Calculated properties

| formula | space group | system | experiment | functional | remark | static ε$_{r}$ |
|---|---|---|---|---|---|---|
| Be$_{2}$CdZnSe$_{4}$ | P3m1 | - | - | r²SCAN | - | 9 |
| Ba$_{2}$LaNbO$_{6}$ | R$\bar{3}$ | - | Ba2LaNbO6 (phase not stated): static permittivity 37.4 (ceramic, at 7.2 GHz) | r²SCAN | - | 60 |
| CaWO4 | I41/a | - | static permittivity 10 (ceramic, microwave frequency, sintered 1150 C) | r²SCAN | - | 10 |
| BeZnSi$_{2}$Sb$_{2}$P$_{2}$ | C2 | - | - | r²SCAN | doubtful | 13 |
| AgIn$_{5}$S$_{8}$ | P$\bar{4}$2m | - | - | PBEsol | doubtful | 11 |
| CsRbCa2Sb2 | P4mm | - | - | PBEsol | - | 12 |
| Mg$_{2}$Zn$_{3}$STe$_{4}$ | R3m | - | - | r²SCAN | - | 9 |
| 2H-GaP | - | P = 1 GPa | GaP (zincblende, F-43m) at ambient pressure: static permittivity 10.86 (75.7 K, low-frequency capacitance) | PBEsol+D4 | - | 12 |
| SrS$_{2}$ | C2/c | fixed CaS$_{2}$ cell | - | PBEsol | doubtful | 10 |
| Ba$_{2}$SrO$_{3}$ | Cmcm | - | - | PBEsol | - | 22 |
| CaMgTi$_{2}$O$_{6}$ | R3 | - | - | PBEsol | - | 19 |
| Zn4AsPN6 | Cm | -1% biaxial strain in the (010) plane | - | r²SCAN | - | 10 |
| ZnO | F$\bar{4}$3m | - | ZnO (P63mc): static permittivity 8.8 (longitudinal-mode transducer) | PBEsol | doubtful: two programs disagree under PBEsol | 12 |
| B2AsP | Cm | - | - | r2SCAN+D3(BJ) | - | 9 |
| RbHS | P2$_{1}$/m | fixed CsHS cell | - | PBEsol | - | 10 |
| CuGaCl$_{4}$ | I$\bar{4}$ | - | - | r²SCAN | - | 5 |